DFT results

Formula, System, Method, Remark, Minimum energy thermochemically required for the reaction at 0 K [eV]
the gas-phase dissociative electron attachment e⁻ + BrCl → Br⁻ + Cl, -, PBE0-D3(BJ)//ωB97X-D3(BJ), not checked against measurements, -1.02
gas-phase dissociative ionization e⁻ + Zn(nBu) → Zn⁺ + nBu + 2 e⁻, -, ωB97M-V//ωB97X-D3(BJ), not checked against measurements, 9.87
the gas-phase dissociative ionization e⁻ + Sn(O)Me2 → Sn(O)Me⁺ (rearranged) + CH3 + 2 e⁻, -, B2GP-PLYP-D3(BJ)//ωB97X-D3(BJ), not checked against measurements, 7.60
electron-induced loss of a singly charged chlorine cation from gas-phase ZrFCl2 leaving neutral ZrFCl and 2 free electrons, -, ωB97M-V//ωB97X-D3(BJ), not checked against measurements, 18.34
dissociative electron attachment to gas-phase AsOCl yielding Cl⁻ and AsO, -, ωB97M-V//ωB97X-D3(BJ), not checked against measurements, -0.15
dissociative electron capture by gaseous Nb(OH)2 to form the Nb(OH)⁻ anion and neutral OH, -, PBE0-D3(BJ)//ωB97X-D3(BJ), not checked against measurements, 4.82
dissociative electron capture by gaseous MgI(NH2) to form the MgI⁻ anion and neutral NH2, -, PBE0-D3(BJ)//ωB97X-D3(BJ), not checked against measurements, 1.62
the gas-phase dissociative ionization e⁻ + SiO(OH) → SiO⁺ + OH + 2 e⁻, -, CCSD(T)//ωB97X-D3(BJ), not checked against measurements, 14.11
gas-phase dissociative electron attachment e⁻ + SiH2Me2 → SiH2Me + CH3⁻, -, CCSD(T)//ωB97X-D3(BJ), not checked against measurements, 3.76
gas-phase ion-pair formation e⁻ + Zn(OSiMe3)2 → Zn(OSiMe3)⁺ (rearranged) + OSiMe3⁻ + e⁻, -, ωB97M-V//ωB97X-D3(BJ), not checked against measurements, 7.54
free-electron capture by gas-phase B2Cl4 with loss of neutral BCl2 to form BCl2⁻, parent molecule: diboron tetrachloride, r2SCAN-D4//ωB97X-D3(BJ), not checked against measurements, 2.85
dissociative electron attachment to gas-phase MoOBr2 yielding Br⁻ and MoOBr, -, r2SCAN-D4//ωB97X-D3(BJ), not checked against measurements, 0.55